Simulation summary

monoclinic Ni₃Sn₄(001) on a t-HfO₂(100) substrate | r2SCAN+rVV10 with HSE06 band edges (remark: this method failed a lab check: a barrier's change between two metals on one substrate) | barrier height Φ_Bn 2.58 eV | barrier height Φ_Bp 3.72 eV
Fm-3m Cu(110) on R-3 ZnSnF6(01-12) | r2SCAN+rVV10 with HSE06 band edges (remark: this method failed a lab check: a barrier's change between two metals on one substrate) | barrier height Φ_Bn 0.151 eV | barrier height Φ_Bp 6.17 eV
hexagonal PtSn(101̄0) on a cubic CaF₂(111) substrate | r2SCAN+rVV10 with HSE06 band edges (remark: this method failed a lab check: a barrier's change between two metals on one substrate) | barrier height Φ_Bn 3.58 eV | barrier height Φ_Bp 5.92 eV
H-phase Ti₂AlN(0001) on a tetragonal CuGaTe₂(103) substrate | r2SCAN+rVV10 with HSE06 band edges (remark: this method failed a lab check: a barrier's change between two metals on one substrate) | barrier height Φ_Bn 0.714 eV | barrier height Φ_Bp 0.485 eV
cubic YP(100) on an orthorhombic SrSnO₃(010) substrate | r2SCAN+rVV10 with HSE06 band edges (remark: this method failed a lab check: a barrier's change between two metals on one substrate) | barrier height Φ_Bn -0.163 eV | barrier height Φ_Bp 3.74 eV
fcc Co(110) on a monoclinic La₂SiO₅(100) substrate | r2SCAN+rVV10 with HSE06 band edges (remark: this method failed a lab check: a barrier's change between two metals on one substrate) | barrier height Φ_Bn 2.15 eV | barrier height Φ_Bp 4.09 eV
TiSi on CdZnTe2(001) | r2SCAN with HSE06 band edges (remark: this method failed a lab check: a barrier's change between two contacts on one III–V crystal; this method failed a lab check: a barrier's change between two nitrides or other such compounds on Si or Ge) | barrier height Φ_Bn 0.806 eV | barrier height Φ_Bp 0.671 eV
Mo(110) on Nb2O5(110) (B-type pentoxide structure) | r2SCAN+rVV10 with HSE06 band edges | barrier height Φ_Bn 0.405 eV